DFT results

Q: What does r2SCAN on r2SCAN+rVV10 geometries give for a C atom (in C7H9Ru; bonded to 3 H and C) of the adsorbed product of the step Ru(EtCp)2 → Ru(EtCp)* + EtCp* on Ir(111), with a quarter layer of O in fcc hollows (2×2) (coverage 0.98 per nm²) (remark: the product may have lower forms)?
A: The ground-state partial charge on C from Bader analysis is 0.00 e, the q_Bader(C) with the core hole (hole charge included) is -1.12 e and the screening electrons gained by the adsorbate with the core hole (Bader count, which overstates charge transfer) is 0.61.

Q: What does r2SCAN on r2SCAN+rVV10 geometries give for a C atom (bonded to 3 H and O; one of 4 alike) of intact adsorbed Hf(OMe)4 on TiN(111), with a full layer of NH in the places of the next N (coverage 1.08 per nm²) (remark: an idealized termination)?
A: The ground-state partial charge on C from Bader analysis is 0.57 e and the initial-state C 1s CLS range over like atoms (max − min) is 0.31 eV.

Q: What does r2SCAN give for C on S's site next to Mo on W's site in 2H-WS2 in P63/mmc (2H polytype, at the measured lattice, charge 0, atom: C with 1 Mo at 2.02 Å, 2 W at 2.02 Å and 1 S at 2.61 Å, part of the defect)?
A: The ground-state q_Bader(C) is -0.94 e.

Q: What does r2SCAN on r2SCAN+rVV10 geometries give for a C atom (in C3H6O; bonded to 3 H and C; one of 2 alike) of reacted acetone (turned into C4H9O (with CH3 from the slab, on Si)) on amorphous SiO2 terminated with 2.1 OSiMe3 and 2.1 OH per nm² (coverage 0.69 per nm²) (remark: one small patch, and a learned potential made the glass; the surface is metastable, as it has a lower form; other products may be lower)?
A: The ground-state partial charge on C from Bader analysis is -0.04 e, the q_Bader(C) with the core hole (hole charge included) is -1.11 e, the screening electrons gained by the adsorbate with the core hole (Bader count, which overstates charge transfer) is 0.23 and the initial-state C 1s CLS range over like atoms (max − min) is 0.07 eV.